DFT results

crystal	symmetry	system	method	remark	ΔE<sub>f</sub> [eV]
Ca<sub>2</sub>AlGeP	P2<sub>1</sub>/m	neutral v<sub>Al</sub> defect, 30 atoms per supercell, pure elements as reference	r2SCAN+D3(BJ)-ATM	-	2.07
Nb2CuC	P63/mmc	neutral C vacancy, 32-atom cell, from the pure elements	optB86b-vdW	doubtful: it includes the strain energy of another functional's geometry	2.27